Calculated properties

methylated amorphous SiO2 (a model of SiOCH), with 2.8 Si-CH3 and 1.4 OH per nm², reaction O-H* + MoOCl4 → O-MoCl4(OH)*, 1.45 nm² cell; rev-vdW-DF2//r²SCAN+rVV10 (remark: r2SCAN+rVV10 missed its lab check on barriers; one patch of a glass that a learned potential made; the slab may have a lower form); activation barrier (from the adsorbed state): 1.28 eV; transition-state energy (relative to the separated reactants): 0.62 eV
otherwise clean, 2×1-reconstructed (001) face of silicon with rebonded steps of type SB, reaction H* + H* → H2(g) (recombinative desorption) at the two atoms of the upper terrace's last dimer (Si-H and Ge-H), 4.73 nm² cell; r²SCAN+rVV10 (remark: this method missed its lab check on barriers; the steps were kept buckled, though a level form with spins is lower in some methods); activation barrier: 2.17 eV
clean Ru(0001) surface, reaction CHO2* + H2O → HCOOH + OH* at a full inhibitor layer of HCOOH (bound by HCOOH → CHO2* + ½ H2; 7.6 per nm²), 1.57 nm² cell; r²SCAN+rVV10 (remark: this method missed its lab check on layers' densities and losses); activation barrier (from the adsorbed state): 1.90 eV; transition-state energy (relative to the separated reactants): 0.80 eV
otherwise H-covered Si(110), reaction SiH4(g) → SiH3* + H* (dissociative adsorption) at two bonded surface atoms (bare Si and bare Si), 1.25 nm² cell; HSE06-D3(BJ)//r²SCAN+rVV10 (remark: r2SCAN+rVV10 missed its lab check on barriers); activation barrier (from the adsorbed state): 0.36 eV; transition-state energy (relative to the separated reactants): -0.10 eV; reverse barrier: 2.34 eV; overall barrier (largest rise from any state to a later one): 0.36 eV
a-Si3N4 slab terminated by NH2 (4.3 nm⁻²) and NH (4.3 nm⁻²), reaction [C5H8O2]H* + RuO4 → [C5H8O2]ORuO2(OH)* at a full inhibitor layer of pivalic acid (bound by tBuCOOH + NH2* → C5H9O2* + NH3; 3.4 per nm²), 1.16 nm² cell; r²SCAN+rVV10 (remark: not checked against measurements; an unconfirmed saddle; its edge-sharing tetrahedra may be unusually reactive; its electronic state is in doubt; one patch of a glass that a learned potential made; the slab has a lower form); activation barrier (from the adsorbed state): 1.27 eV
stepped 4H-SiC(000-1) surface with bilayer steps, H-terminated except at the reaction site, reaction SiHCl3(g) → SiHCl2* + Cl* (dissociative adsorption; SiHCl2 goes to the C atom and Cl to the Si atom) at an atom of a step's edge and a top atom bonded to it (bare Si and bare C), 2.62 nm² cell; RPBE//r²SCAN+rVV10 (remark: r2SCAN+rVV10 missed its lab check on barriers); activation barrier (from the adsorbed state): 0.11 eV; transition-state energy (relative to the separated reactants): 0.33 eV; reverse barrier: 2.41 eV; overall barrier (largest rise from any state to a later one): 0.33 eV
bare Cu(111), reaction HfCp(OMe)3 → C8H13HfO3* + H* (by C-H scission; HfCp(OMe)3 = (cyclopentadienyl)trimethoxohafnium), 0.88 nm² cell; RPBE//r²SCAN+rVV10 (remark: r2SCAN+rVV10 missed its lab check on barriers; crowded by its periodic images); activation barrier (from the adsorbed state): 1.23 eV; transition-state energy (relative to the separated reactants): 2.51 eV
clean (110) surface of AlAs, reaction PH3(g) → PH2* + H* (dissociative adsorption; PH2 goes to the Al atom and H to the As atom) at two bonded surface atoms (bare Al and bare As), 1.36 nm² cell; RPBE//r²SCAN+rVV10 (remark: r2SCAN+rVV10 missed its lab check on barriers); activation barrier (from the adsorbed state): 1.33 eV; transition-state energy (relative to the separated reactants): 0.89 eV; reverse barrier: 1.02 eV